gas-phase ion-pair formation e⁻ + CuF(dmap) → Cu(dmap)⁺ + F⁻ + e⁻, dmap: 1-dimethylamino-2-propoxo by r2SCAN-D4//ωB97X-D3(BJ) (remark: not checked against measurements) => thermodynamic threshold (T = 0 K) 8.25 eV